DFT results

[DFT-PBEsol] α-zirconium (0001) in P63/mmc, no. 194, film thickness 7.8 Å: density of states within about 0.2 eV of the Fermi energy = 1.750 states/eV per atom